Simulation summary

HSE06 (partly with r²SCAN force constants) + T-matrix and Boltzmann transport gives Zr$_{C}$ in 3C-SiC (charge q = 0, off-site relaxation of Zr, quasi-interstitial beside the vacant site) (remark: the same calculation in r2SCAN missed its lab check; may not be converged in the phonon mesh; from a small supercell, whose images affect the defect strongly) a lattice thermal conductivity at 300 K (1e17 defects/cm³) of 535 W/(m K), a lattice thermal conductivity at 300 K (1e18 defects/cm³) of 498 W/(m K), a lattice thermal conductivity at 300 K (1e19 defects/cm³) of 353 W/(m K) and a lattice thermal conductivity at 300 K (1e20 defects/cm³) of 152 W/(m K).